Computed values

- inverse perovskite Sc3InN: mBEEF density of states within about 0.2 eV of the Fermi level 0.496 states/eV per atom
- V2PdSi2 [P4/mbm]: MGGAC density of states within about 0.2 eV of the Fermi level 0.840 states/eV per atom
- hexagonal Mg3RuPd2Pb3 [P-62m, #189], fixed Mg3RuPd2Sn3 cell: DFT (PBEsol) density of states within about 0.2 eV of the Fermi level 0.449 states/eV per atom
- V6TaMn [Cmmm]: OFR2 density of states within about 0.2 eV of the Fermi level 1.382 states/eV per atom